| compound | symmetry | theory | result |
|---|---|---|---|
| BiPoO4 | Cc | r2SCAN meta-GGA | electrons per atom (filled shells, O 2p) 5.0; band centre from the valence band top (filled shells, O 2p) -2.37 eV |
| RbNbB2O6 | Pmn21 | r2SCAN meta-GGA | gap slope with pressure -17.9 meV/GPa; calculated gap slope with log volume 0.84 eV; calculated least direct gap slope with log volume 0.45 eV; hydrostatic bulk modulus 47.1 GPa |
| Y2RuO6 | P21/c | r2SCAN meta-GGA | gap slope with pressure -13.3 meV/GPa; calculated gap slope with log volume 0.91 eV; calculated least direct gap slope with log volume 1.31 eV; log moment slope with log volume 0.23; hydrostatic bulk modulus 68.3 GPa |
| Nb6SbTe | Pm-3 | r2SCAN meta-GGA | mean Bader charge (Nb) 0.38 e; mean Bader charge (Sb) -1.11 e; mean Bader charge (Te) -1.19 e |